Formula & Space group & Method & Result \\
\hline
AlFeMn2 & P4mm & r2SCAN meta-GGA & ε′(633 nm) -1.4; imaginary part of the dielectric function at 633 nm 23 \\
LaO4Sr & Cm & r2SCAN meta-GGA & magnetisation μ0M 0.12 T \\